Calculated properties

ThFeCo₄Si₃ (space group P4/mmm) | r2SCAN | energy of the cheapest swap of two unlike atoms: 1.02 eV
Ba₂₄Sn₇RuO₄₀ (space group C2), (021) surface plane | r2SCAN | surface energy: 0.63 J/m2